First-principles data

formula; space group; case; theory; remark; result
AsGa5N2Sb2; Cm, No. 8; -; SCAN+rVV10; -; near-Fermi-level density of states (DOS, window half-width ≈ 0.2 eV) 0.079 states/eV per atom
CuTa2; I4/mmm, No. 139; cell parameters taken from Ta2Pt; revTPSS; -; "near-Fermi-level density of states (DOS, window half-width ≈ 0.2 eV) 0.805 states/eV per atom; average Fermi velocity 4.486 10⁵ m/s"
CuGeIn2Sr; I4mm, No. 107; -; DFT-PBEsol; -; "near-Fermi-level density of states (DOS, window half-width ≈ 0.2 eV) 0.260 states/eV per atom; Hill shear modulus 34.55 GPa; Young's modulus (Voigt–Reuss–Hill average) 86.91 GPa; elastic tensor component C11 93.37 GPa; elastic tensor component C12 42.04 GPa; elastic tensor component C13 38.33 GPa"
CoN; F-43m; at 9 GPa; HISS; -; "near-Fermi-level density of states (DOS, window half-width ≈ 0.2 eV) 0.590 states/eV per atom; average Fermi velocity 5.849 10⁵ m/s"
CuPdScY; F-43m, No. 216; -; DFT (r2SCAN); -; "near-Fermi-level density of states (DOS, window half-width ≈ 0.2 eV) 0.677 states/eV per atom; average Fermi velocity 5.403 10⁵ m/s; directionally averaged bare plasma frequency 5.577 eV; ⟨ρλ⟩ (orientational average) 9.321 10⁻¹⁶ Ω m²"
CSi6Sn; P3m1, No. 156; -; DFT (r2SCAN); -; near-Fermi-level density of states (DOS, window half-width ≈ 0.2 eV) 0.139 states/eV per atom
B6Mo2Y; P6/mmm, No. 191; cell parameters taken from YNb2B6; optB88-vdW; -; near-Fermi-level density of states (DOS, window half-width ≈ 0.2 eV) 0.519 states/eV per atom
CaLaLuZn; I4/mmm; -; DFT (r2SCAN); -; "near-Fermi-level density of states (DOS, window half-width ≈ 0.2 eV) 0.966 states/eV per atom; Hill shear modulus 22.22 GPa; Young's modulus (Voigt–Reuss–Hill average) 54.28 GPa; elastic tensor component C11 66.79 GPa; elastic tensor component C12 22.42 GPa; elastic tensor component C13 18.20 GPa"
BaPdGe3; I4mm; -; DFT (r2SCAN); -; near-Fermi-level density of states (DOS, window half-width ≈ 0.2 eV) 0.384 states/eV per atom
ordered CaGa0.5Al0.5; Cmcm, No. 63; -; DFT (r2SCAN); -; near-Fermi-level density of states (DOS, window half-width ≈ 0.2 eV) 0.574 states/eV per atom
Sc2GeTe; P63/mmc; -; SG4; -; near-Fermi-level density of states (DOS, window half-width ≈ 0.2 eV) 0.240 states/eV per atom
InS2Ta; P-6m2, No. 187; +2.4% strain along the [0001] axis, no transverse cell relaxation; TPSS; -; "near-Fermi-level density of states (DOS, window half-width ≈ 0.2 eV) 0.386 states/eV per atom; average Fermi velocity 5.129 10⁵ m/s; uniaxial stress (tension positive) 2.585 GPa"
Al2GaP3; Immm, No. 71; -; hybrid DFT (HSE06); -; near-Fermi-level density of states (DOS, window half-width ≈ 0.2 eV) 0.347 states/eV per atom
C4HfSi2W; P3m1, No. 156; -; SG4; -; near-Fermi-level density of states (DOS, window half-width ≈ 0.2 eV) 0.333 states/eV per atom
L12 TiIr3; Pm-3m; -; DFT (r2SCAN); -; "near-Fermi-level density of states (DOS, window half-width ≈ 0.2 eV) 0.654 states/eV per atom; average Fermi velocity 4.853 10⁵ m/s; Hill shear modulus 186.3 GPa; Young's modulus (Voigt–Reuss–Hill average) 468.2 GPa; elastic tensor component C11 484.3 GPa; elastic tensor component C12 238.8 GPa"
MnTe4Ti; P-3m1, No. 164; -; rVV10; -; "near-Fermi-level density of states (DOS, window half-width ≈ 0.2 eV) 0.628 states/eV per atom; spin polarization near E_F -13.62 %; max. atomic spin moment m_s 3.008 μB"
CaCuSi2; P63/mmc, No. 194; -; SOGGA; doubtful: the k-mesh, or the interpolation on it, may be too coarse; near-Fermi-level density of states (DOS, window half-width ≈ 0.2 eV) 0.319 states/eV per atom
CdIn4La; P4/mmm, No. 123; -; SCAN; -; near-Fermi-level density of states (DOS, window half-width ≈ 0.2 eV) 0.565 states/eV per atom
AsGa2N; P3m1, No. 156; -1% equibiaxial strain in (0001); HISS; -; "near-Fermi-level density of states (DOS, window half-width ≈ 0.2 eV) 0.071 states/eV per atom; strain energy per atom 2.505 meV per atom; average in-plane stress (tensile positive) -2.464 GPa"
Fe5Hf; F-43m, No. 216; +2.4% axial strain in the [110] direction; DFT (r2SCAN); -; "near-Fermi-level density of states (DOS, window half-width ≈ 0.2 eV) 0.367 states/eV per atom; spin polarization near E_F -23.89 %; max. atomic spin moment m_s 3.062 μB; strain energy per atom 5.609 meV per atom; uniaxial stress (tension positive) 5.507 GPa"
MoAl2; Pmmn; -; optPBE-vdW; -; near-Fermi-level density of states (DOS, window half-width ≈ 0.2 eV) 0.350 states/eV per atom
antiperovskite La3InO; Pm-3m; +2.25% uniaxial strain along [110], other dimensions held; DFT-PBEsol; -; "near-Fermi-level density of states (DOS, window half-width ≈ 0.2 eV) 0.631 states/eV per atom; strain energy per atom 4.822 meV per atom; uniaxial stress (tension positive) 2.622 GPa"
AgCaGaPd; R3m, No. 160; cell parameters taken from CaPdCuGa; DFT (LDA); -; "near-Fermi-level density of states (DOS, window half-width ≈ 0.2 eV) 0.475 states/eV per atom; average Fermi velocity 7.117 10⁵ m/s"
Cu4MgSc; F-43m, No. 216; -; LAK; -; near-Fermi-level density of states (DOS, window half-width ≈ 0.2 eV) 0.480 states/eV per atom
Cu3V; Pm-3m, No. 221; cell parameters taken from VIr3; hybrid DFT (HSE06); -; "near-Fermi-level density of states (DOS, window half-width ≈ 0.2 eV) 0.274 states/eV per atom; spin polarization near E_F -20.82 %; max. atomic spin moment m_s 2.787 μB"
CuNiTe; F-43m, No. 216; -1% equibiaxial strain in (001); r²SCAN+SOC; -; "near-Fermi-level density of states (DOS, window half-width ≈ 0.2 eV) 0.515 states/eV per atom; average Fermi velocity 5.892 10⁵ m/s; strain energy per atom 0.912 meV per atom; average in-plane stress (tensile positive) -0.802 GPa"
Ba3La; I4/mmm, No. 139; -; rMS-RPBEl; -; "near-Fermi-level density of states (DOS, window half-width ≈ 0.2 eV) 1.993 states/eV per atom; average Fermi velocity 2.454 10⁵ m/s"
Mo4NbTi; P-3m1, No. 164; -; HISS; -; "near-Fermi-level density of states (DOS, window half-width ≈ 0.2 eV) 0.682 states/eV per atom; Hill shear modulus 88.68 GPa; Young's modulus (Voigt–Reuss–Hill average) 237.3 GPa; elastic tensor component C11 383.3 GPa; elastic tensor component C12 173.3 GPa; elastic tensor component C13 202.8 GPa"
ordered Sn0.4Si0.4Ge0.2; R3m, No. 160; -1.6% axial strain in the [0001] direction; optB88-vdW; -; "near-Fermi-level density of states (DOS, window half-width ≈ 0.2 eV) 0.036 states/eV per atom; strain energy per atom 2.452 meV per atom; uniaxial stress (tension positive) -1.799 GPa"
Co2MnPb3; Cmmm, No. 65; -; DFT (r2SCAN); -; "near-Fermi-level density of states (DOS, window half-width ≈ 0.2 eV) 0.408 states/eV per atom; spin polarization near E_F 3.25 %; max. atomic spin moment m_s 3.953 μB"
B6GaIn2; R-3m, No. 166; -; WC; -; near-Fermi-level density of states (DOS, window half-width ≈ 0.2 eV) 0.268 states/eV per atom
AsAlNP; P2221; -; hybrid DFT (HSE06); -; near-Fermi-level density of states (DOS, window half-width ≈ 0.2 eV) 0.037 states/eV per atom